## C4H16Cl4FeN2 in P2_1/c, no. 14, at 0.5 GPa
rVV10 results
remark: without LO-TO splitting
highest phonon wavenumber at q = 0 (without LO–TO splitting): 3245 cm⁻¹

## Re3TiS4Te4 in R3m
MACE-MPA-0 (machine-learned potential) results
remark: without LO-TO splitting
highest phonon wavenumber at q = 0 (without LO–TO splitting): 394 cm⁻¹